compound & symmetry & case & theory & result & experiment \\
\hline
orthorhombic beryllium silicon nitride & - & - & DFT (r2SCAN) & density 3.24 g/cm3; formation energy ΔEcp relative to the most competing phases -143 meV per atom; cohesive energy of the solid 5.91 eV per atom & density = 3.24 g/cm³ (298 K, X-ray) \\
Br|Si2Ge2|CN with 6×10¹² electrons per cm² & - & - & our DFT code (LDA, rigid bands) & electric-field-induced change in Eg -122 meV & - \\
(001)-oriented YCo2B2 surface & I4/mmm & different cut, spin-unpolarized & DFT-PBE & workfunction 2.09 eV & - \\
Be-doped GaAs (10^19.6 cm⁻³) grown at 900 °C with an anion share of 0.58 & - & - & our DFT code (r2SCAN) & log10 hole carrier concentration (cm-3) 19.60; acceptor level EA 0.0202 eV; common logarithm of the solubility per cubic centimeter 20.79; chemical potential excess over saturation -0.689 eV & - \\
Mg–VO pair (threefold O site) in polar-phase HfO2 for Δμ(O) = −4.5 eV & - & - & VASP (PBEsol, Makov-Payne) & thermal trap depth of the first electron 1.06 eV; optical ionisation energy of the first captured electron 2.10 eV; Eb 1.67 eV & - \\
AlN: AlN with 5 N added, in charge state +2, structure fe63ff & - & - & DFT (r2SCAN) & energy change from the start -0.76 eV & - \\
Rh–Si–GaP(110) junction with 2 atomic planes of Si & - & - & our DFT code (PBE) & Schottky barrier height for electrons 1.61 eV; common logarithm of the midgap density of states (DOS) 13.60 per eV and cm²; interface separation work (W_sep) 2.53 J/m2 & - \\
(001)-oriented BaRu2Ge2 surface & I4/mmm & alternative termination & DFT-PBE & specific surface energy 0.84 J/m2 & - \\